Gd3ScO (#221), (001) biaxial strain, ε = -2.4%
functional: r²SCAN
remark: not the ground state
DOS within ~0.2 eV of E_F: 0.964 states/eV per atom
spin polarization P close to the Fermi level: 9.18 %
highest spin magnetic moment among all atomic sites: 7.272 μB
strain energy E_s: 9.074 meV per atom
average in-plane stress (tensile positive): -2.525 GPa